DFT results

rock salt yttrium monoarsenide by r2SCAN → electrical resistivity of a square nanowire 8 nm wide at room temperature (r2SCAN, with any SOC correction) 139.4 μΩ-cm, electron transport relaxation time τ_tr at room temperature (Drude model, r2SCAN, incl. any SOC correction) 43.1 fs, ρ_ph(77 K) from Ziman's formula (r2SCAN, with any SOC correction) 4.72 μΩ-cm, plasma energy ħω_p (r2SCAN) 1.72 eV, phonon-limited TCR at room temperature (r2SCAN, including any SOC correction) 0.372 % per K, resistivity anisotropy ρ_max/ρ_min (r2SCAN, with any spin-orbit correction) 1.00
Cs2Ag2ZrSe4 (P42/mcm), temperature: 300 by Boltzmann equation in r2SCAN+rVV10 → average lattice thermal conductivity at room temperature (r2SCAN+rVV10) 0.814 W/m·K, lattice thermal conductivity along the least conductive direction at room temperature (BTE, r2SCAN) 0.58 W/m·K, lattice thermal conductivity anisotropy ratio κ_max/κ_min at room temperature (BTE, r2SCAN) 1.61, r2SCAN BTE mode-averaged phonon linewidth normalized by frequency at room temperature 3.88 %, fraction of the phonon thermal conductivity carried by interband tunneling at room temperature (r2SCAN BTE) 11.00 %
AlMoSi (P3212, #153) by r2SCAN → √⟨v_F²⟩ 2.92 10⁵ m/s, plasma energy along the a direction 2.43 eV, plasma frequency for light polarized along b 2.43 eV, plasma frequency ω_p along c 3.84 eV
La2B4O9 (P-1) by r2SCAN → high-frequency dielectric constant ε_∞ (r2SCAN) 3.49